Computed values

gas-phase reaction MoCl6 + NH3 → MoCl5(NH2) + HCl by PBE0-D3(BJ) (remark: not checked against measurements) => ΔH_298K for the reaction 0.0 kJ mol⁻¹, ΔS_rxn at 298 K and 1 bar 18 J/(mol K)
gas-phase reaction Al(CH3CH(CH2)CH3)I2 → AlI2 + CH3CH(CH2)CH3 by ωB97M(2)//PBE0-D3(BJ) (remark: not checked against measurements) => ΔH_298K of reaction 325.8 kJ mol⁻¹
gas-phase reaction VO(OiPr)3 → V(O)H(OiPr)2 + Me2CO by ωB97M(2)//PBE0-D3(BJ) (remark: not checked against measurements) => ΔH_298K for the reaction 180.7 kJ mol⁻¹
gas-phase reaction Rh(allyl)(C2H4)2 + NH3 → Rh(NH2)(C2H4)2 + propene by PBE0-D3(BJ) (remark: not checked against measurements) => ΔH_298K for the reaction 105.1 kJ mol⁻¹, ΔS_rxn at 298 K and 1 bar 40 J/(mol K)
vapor-phase ligand metathesis of MoCl₄ with BH₃ giving MoHCl₃ and BH₂Cl by CCSD(T)//ωB97X-D3(BJ) (remark: not checked against measurements) => 298 K reaction enthalpy 3.3 kJ mol⁻¹
the gas-phase abstraction Pt(MeCp)(CH3)3 + Cl → Pt(MeCp)(CH2)(CH3)2 + HCl by PW6B95-D3(BJ)//ωB97X-D3(BJ) (remark: the same calculation in ωB97M-V missed its lab check on transition metals' reaction enthalpies) => 298 K reaction enthalpy -15.5 kJ mol⁻¹
abstraction reaction RuOF₄ + CH₃ → RuOF₃ + CH₃F in the gas phase by CCSD(T)//ωB97X-D3(BJ) (remark: the same calculation in ωB97M-V missed its lab check on transition metals' reaction enthalpies) => 298 K reaction enthalpy -168.0 kJ mol⁻¹
gas-phase reaction CF3CHO → CF3 + HCO by rev-vdW-DF2//PBE0-D3(BJ) (remark: not checked against measurements) => ΔH_298K of reaction 326.9 kJ mol⁻¹
gas-phase reaction Sb(vinyl)3 → SbH(vinyl)2 + C2H2 by PBE0-D3(BJ) (remark: not checked against measurements) => ΔH_298K for the reaction 177.5 kJ mol⁻¹, ΔS_rxn at 298 K and 1 bar 144 J/(mol K)
gas-phase reaction Se(OtBu)2 + NH3 → Se(NH2)(OtBu) + tBuOH by CCSD(T)//PBE0-D3(BJ) (remark: not checked against measurements) => ΔH_298K for the reaction 0.3 kJ mol⁻¹
gas-phase reaction CH3CH(CH3)NCHCHNH → CH3CHNCHCHNH + CH3 by PBE0-D3(BJ) => ΔH_298K of reaction 279.5 kJ mol⁻¹, ΔS_rxn (298 K, 1 bar) 172 J/(mol K)
addition channel of the gas-phase WOCl₄ + HI reaction leading to W(OH)Cl₄I by CCSD(T)//ωB97X-D3(BJ) (remark: not checked against measurements) => 298 K reaction enthalpy 52.6 kJ mol⁻¹
gas-phase reaction InCl3 + HF → InFCl2 + HCl by r2SCAN-D4//PBE0-D3(BJ) (remark: not checked against measurements) => ΔH_298K for the reaction 50.0 kJ mol⁻¹
gas-phase reaction Hf(CH3O)(MeCp)2(CH3) + SiH3OH → Hf(OSiH3)(MeCp)2(CH3) + CH3OH, second reactant: a molecular model of a lone silanol, in its smallest model; surface modeled: silica by PBE0-D3(BJ)//ωB97X-D3(BJ) (remark: not checked against measurements) => 298 K reaction enthalpy -24.9 kJ mol⁻¹
gas-phase reaction Sb(OiPr)3 + H2O → Sb(OH)(OiPr)2 + iPrOH by ωB97M-V//PBE0-D3(BJ) (remark: not checked against measurements) => ΔH_298K for the reaction 2.8 kJ mol⁻¹, reaction Gibbs free energy at 298 K and 1 bar -9 kJ mol⁻¹, reaction Gibbs free energy at 500 K and 1 bar -19 kJ mol⁻¹, reaction Gibbs free energy at 700 K and 1 bar -29 kJ mol⁻¹
gas-phase reaction CH3NHCHCH2 → CH3NCHCH2 + H by rev-vdW-DF2//PBE0-D3(BJ) (remark: not checked against measurements) => ΔH_298K of reaction 352.9 kJ mol⁻¹
the gas-phase reaction SiH3Cl + HF → SiH2FCl + H2 by CCSD(T)//PBE0-D3(BJ) => ΔH_298K for the reaction -126.6 kJ mol⁻¹
abstraction reaction SiH₂Cl₂ + NH₂ → SiHCl₂ + NH₃ in the gas phase by PBE0-D3(BJ)//ωB97X-D3(BJ) => 298 K reaction enthalpy -71.3 kJ mol⁻¹
gas-phase reaction Al(CH3)F2 → Al(CH3)F + F by rev-vdW-DF2//PBE0-D3(BJ) (remark: not checked against measurements) => ΔH_298K of reaction 661.0 kJ mol⁻¹
gas-phase reaction B(OiPr)3 → BH(OiPr)2 + Me2CO by ωB97M(2)//PBE0-D3(BJ) (remark: not checked against measurements) => ΔH_298K for the reaction 172.4 kJ mol⁻¹
gas-phase reaction HfCp(NMe2)3 + H2O → HfCp(NMe2)2(OH) + HNMe2 by ωB97M(2)//PBE0-D3(BJ) (remark: not checked against measurements) => ΔH_298K for the reaction -55.0 kJ mol⁻¹
abstraction reaction TaCl₅ + SiCl₃ → TaCl₄ + SiCl₄ in the gas phase by PBE0-D3(BJ)//ωB97X-D3(BJ) (remark: the same calculation in ωB97M-V missed its lab check on transition metals' reaction enthalpies; strong spin-orbit coupling is left out) => 298 K reaction enthalpy -95.8 kJ mol⁻¹
gas-phase reaction SiH2(NHtBu)2 + H2O → SiH(NHtBu)2(OH) + H2 by r2SCAN-D4//PBE0-D3(BJ) => ΔH_298K for the reaction -106.4 kJ mol⁻¹
the gas-phase reaction AlCpI2 → AlI2 + Cp by ωB97M-V//PBE0-D3(BJ) (remark: not checked against measurements) => ΔH_298K of reaction 330.5 kJ mol⁻¹
the gas-phase reaction PtF5 → PtF4 + F by r2SCAN+rVV10//PBE0-D3(BJ) (remark: not checked against measurements; spin-orbit coupling is treated only roughly) => ΔH_298K of reaction 156.6 kJ mol⁻¹
the gas-phase protolysis Pt(MeCp)(CH3)3 + HCl → Pt(CH3)3Cl + MeCpH, MeCpH: 1-methylcyclopentadiene by r2SCAN-D4//ωB97X-D3(BJ) (remark: the same calculation in ωB97M-V missed its lab check on transition metals' reaction enthalpies) => 298 K reaction enthalpy 34.7 kJ mol⁻¹
gas-phase reaction SiEt4 + H2S → SiEt3(SH) + C2H6 by ωB97M-V//PBE0-D3(BJ) (remark: not checked against measurements) => ΔH_298K for the reaction -69.6 kJ mol⁻¹, reaction Gibbs free energy at 298 K and 1 bar -73 kJ mol⁻¹, reaction Gibbs free energy at 500 K and 1 bar -76 kJ mol⁻¹, reaction Gibbs free energy at 700 K and 1 bar -79 kJ mol⁻¹
gas-phase reaction BH2(OMe) → BH + MeOH by CCSD(T)//PBE0-D3(BJ) (remark: not checked against measurements) => ΔH_298K for the reaction 481.2 kJ mol⁻¹
vapor-phase ligand metathesis of AlF₃ with AlH₃ giving AlHF₂ and AlH₂F by PW6B95-D3(BJ)//ωB97X-D3(BJ) (remark: not checked against measurements) => 298 K reaction enthalpy -24.5 kJ mol⁻¹
gas-phase ligand exchange Ni(CH2CHCH2)Cp + AlCl3 → Ni(CH2CHCH2)Cl + AlCpCl2 by r2SCAN-D4//ωB97X-D3(BJ) (remark: not checked against measurements) => 298 K reaction enthalpy 108.3 kJ mol⁻¹
gas-phase reaction Mo(N(CH3)2)4 → Mo(CH3NCH2)(N(CH3)2)2 + HN(CH3)2 by ωB97M-V//PBE0-D3(BJ) (remark: not checked against measurements) => ΔH_298K of reaction 157.1 kJ mol⁻¹
gas-phase reaction WOI3 → WOI2 + I by ωB97M-V//PBE0-D3(BJ) in PySCF (remark: not checked against measurements) => ΔH_298K of reaction 212.1 kJ mol⁻¹